Ti5GaAl4 in P4/mmm was studied in r2SCAN, where its volume equals 15.9 Å³/atom.
monoclinic Rh<sub>3</sub>Sn<sub>4</sub> in #12 was studied in r2SCAN, where its volume equals 20.0 Å³/atom.
Within r2SCAN, MgPtGe2 in Cmcm is found to have a volume of 17.5 Å³/atom.
K3Pu3GeS8 in R-3m was studied in r²SCAN+rVV10, where its volume equals 27.1 Å³/atom.